First-principles data

* WC-type ruthenium monoboride: r2SCAN atomic volume 10.1 A^3/atom
* scheelite-type barium tungstate in I4₁/a: r2SCAN+rVV10 density 6.44 g cm⁻³, E_hull (compound itself excluded from the hull) -64 meV/atom, cohesive energy 6.55 eV per atom [lab value: density = 6.4 g/cm³ (tetragonal)]